solid Co(C12H28NSi2)2 (C12H28NSi2 has SMILES CC(C)(C)C(=C[Si](C)(C)C)[N-][Si](C)(C)C), molecular crystal, space group C2/c, 2 formula units per primitive cell by r2SCAN+rVV10//rev-vdW-DF2 (remark: the same calculation in rev-vdW-DF2 missed its lab check on differences between like compounds) -> static sublimation energy (no vibrations) 148.3 kJ/mol, sublimation enthalpy at 298 K (estimated as the static energy minus 2RT) 143.3 kJ/mol
solid Y(C12H24N3)3 (C12H24N3 has SMILES CC(C)N=C([N-]C(C)C)N1CCCCC1), molecular crystal, space group P-1, 2 formula units per primitive cell, hypothetical packing copied from the Ce analogue by r2SCAN+rVV10//rev-vdW-DF2 (remark: the same calculation in rev-vdW-DF2 missed its lab check on differences between like compounds) -> static sublimation energy (no vibrations) 190.2 kJ/mol, sublimation enthalpy at 298 K (estimated as the static energy minus 2RT) 185.3 kJ/mol
solid Er(C5H4SiMe3)3 (C5H4SiMe3 has SMILES C[Si](C)(C)c1cc[cH-]c1), molecular crystal, space group Pbca, 8 formula units per primitive cell, an ordered model of a disordered crystal by r2SCAN+rVV10//rev-vdW-DF2 (remark: the same calculation in rev-vdW-DF2 missed its lab check on differences between like compounds) -> static sublimation energy (no vibrations) 154.9 kJ/mol, sublimation enthalpy at 298 K (estimated as the static energy minus 2RT) 149.9 kJ/mol
sublimation Al2(C6H15OSi)4H2(s) → Al2(C6H15OSi)4H2(g) (C6H15OSi has SMILES CC(C)(C)[Si](C)(C)[O-]), molecular crystal, space group Pbcn, 4 formula units per primitive cell by PBE0-D4//rev-vdW-DF2 (remark: the same calculation in rev-vdW-DF2 missed its lab check on differences between like compounds) -> static sublimation energy (no vibrations) 132.7 kJ/mol, sublimation enthalpy at 298 K (estimated as the static energy minus 2RT) 127.7 kJ/mol, D4 dispersion part of the static sublimation energy 154.7 kJ/mol
solid Zr(C5H9N2)4 (C5H9N2 has SMILES CC(=N)C=C(C)[NH-]), molecular crystal, space group P21/c, 8 formula units per primitive cell by rev-vdW-DF2 (remark: this method missed its lab check on differences between like compounds; this functional's sublimation energies depend on the pseudopotentials) -> static sublimation energy (no vibrations) 168.2 kJ/mol, sublimation enthalpy at 298 K (estimated as the static energy minus 2RT) 163.3 kJ/mol, energy to separate the crystal into unrelaxed molecules 178.4 kJ/mol, energy change of a free molecule on relaxing from its shape in the crystal -10.2 kJ/mol
solid Hg(C12H28NP2Se2)2 (C12H28NP2Se2 has SMILES CC(C)P(=[Se])(N=P([Se-])(C(C)C)C(C)C)C(C)C), molecular crystal, space group P-1, 2 formula units per primitive cell by r2SCAN-D4//rev-vdW-DF2 (remark: the same calculation in rev-vdW-DF2 missed its lab check on differences between like compounds) -> static sublimation energy (no vibrations) 192.8 kJ/mol, sublimation enthalpy at 298 K (estimated as the static energy minus 2RT) 187.8 kJ/mol, D4 dispersion part of the static sublimation energy 131.5 kJ/mol
solid Fe(C14H15)(C5Me5) (C14H15 has SMILES Cc1c2c(c(C)[c-]3cccc13)CCC2), molecular crystal, space group P-1, 2 formula units per primitive cell by PBE0-D4//rev-vdW-DF2 (remark: the same calculation in rev-vdW-DF2 missed its lab check on differences between like compounds) -> static sublimation energy (no vibrations) 116.0 kJ/mol, sublimation enthalpy at 298 K 111.4 kJ/mol, D4 dispersion part of the static sublimation energy 135.9 kJ/mol
solid MnSn(C12H26N2)(C5H5)(CO)2 (C12H26N2 has SMILES CC([N-]C(C)(C)C)C(C)[N-]C(C)(C)C), molecular crystal, space group P21/c, 4 formula units per primitive cell, an ordered model of a disordered crystal by r2SCAN-D4//rev-vdW-DF2 (remark: the same calculation in rev-vdW-DF2 missed its lab check on differences between like compounds) -> static sublimation energy (no vibrations) 128.7 kJ/mol, sublimation enthalpy at 298 K (estimated as the static energy minus 2RT) 123.8 kJ/mol, D4 dispersion part of the static sublimation energy 87.1 kJ/mol
the sublimation 1/2 Ca2(iPr-guan)4(s) → CaC18H40N6(g), molecular crystal, space group P-1, 2 formula units per primitive cell, hypothetical packing copied from the Sr analogue by r2SCAN-D4//rev-vdW-DF2 (remark: the same calculation in rev-vdW-DF2 missed its lab check on differences between like compounds) -> static sublimation energy (no vibrations) 175.8 kJ/mol, sublimation enthalpy at 298 K (estimated as the static energy minus 2RT) 170.9 kJ/mol
solid Os(C7H7O)(C5H5) (C7H7O has SMILES CC([O-])=C1C=CC=C1), molecular crystal, space group P21/c, 4 formula units per primitive cell, hypothetical packing copied from the Ru analogue by r2SCAN+rVV10//rev-vdW-DF2 (remark: the same calculation in rev-vdW-DF2 missed its lab check on differences between like compounds) -> static sublimation energy (no vibrations) 122.2 kJ/mol, sublimation enthalpy at 298 K 115.9 kJ/mol
solid Fe(C9H11O)(C5H5) (C9H11O has SMILES CCCC([O-])=C1C=CC=C1), molecular crystal, space group P212121, 4 formula units per primitive cell by r2SCAN-D4//rev-vdW-DF2 (remark: the same calculation in rev-vdW-DF2 missed its lab check on differences between like compounds) -> static sublimation energy (no vibrations) 104.2 kJ/mol, sublimation enthalpy at 298 K 99.0 kJ/mol, D4 dispersion part of the static sublimation energy 61.2 kJ/mol
solid Ca(C5Me5)2(thf)2, molecular crystal, space group C2/c, 4 formula units per primitive cell, hypothetical packing copied from the Sr analogue by rev-vdW-DF2 (remark: this method missed its lab check on differences between like compounds; this functional's sublimation energies depend on the pseudopotentials) -> static sublimation energy (no vibrations) 170.6 kJ/mol, sublimation enthalpy at 298 K (estimated as the static energy minus 2RT) 165.6 kJ/mol, energy to separate the crystal into unrelaxed molecules 185.8 kJ/mol, energy change of a free molecule on relaxing from its shape in the crystal -15.3 kJ/mol
solid Co(C12H15Si)(cod) (C12H15Si has SMILES C[Si](C)(C)[c-]1ccc2ccccc21), molecular crystal, space group Pbca, 8 formula units per primitive cell by r2SCAN+rVV10//rev-vdW-DF2 (remark: the same calculation in rev-vdW-DF2 missed its lab check on differences between like compounds) -> static sublimation energy (no vibrations) 127.3 kJ/mol, sublimation enthalpy at 298 K (estimated as the static energy minus 2RT) 122.3 kJ/mol
solid Mn(C6H5O)(CO)3 (C6H5O has SMILES [O-]C=C1C=CC=C1), molecular crystal, space group P21/c, 4 formula units per primitive cell by PBE0-D4//rev-vdW-DF2 (remark: the same calculation in rev-vdW-DF2 missed its lab check on differences between like compounds) -> static sublimation energy (no vibrations) 92.0 kJ/mol, sublimation enthalpy at 298 K 86.0 kJ/mol, D4 dispersion part of the static sublimation energy 81.9 kJ/mol